Calculated properties

compound	space group	method	lattice vibrational free energy at 50 K [meV atom⁻¹]	lattice vibrational free energy at 100 K [meV atom⁻¹]	lattice vibrational free energy at 200 K [meV atom⁻¹]	lattice vibrational free energy at 298 K [meV atom⁻¹]	lattice vibrational free energy at 600 K [meV atom⁻¹]	lattice vibrational free energy at 1000 K [meV atom⁻¹]
trigonal La2TeS2	#164	r2SCAN+rVV10	27	22	0.0	-34	-180	-433
beta-V3S	-	DFT-r2SCAN	49	47	37	18	-80	-269
monoclinic Ca2NbMoO6	#14	r2SCAN+U	63	62	53	37	-50	-220
Rb2PtTe2	Immm	r2SCAN+rVV10	15	7	-26	-70	-251	-551
tetragonal BaCu2O4	#88	DFT-r2SCAN	63	61	50	32	-61	-240
tetragonal YCo4B4	#137	DFT-r2SCAN	66	65	57	41	-43	-209
triclinic YAsS4	#2	r2SCAN+rVV10	40	37	21	-5	-126	-345
Al2CO	P-4m2	DFT-r2SCAN	88	88	84	74	12	-122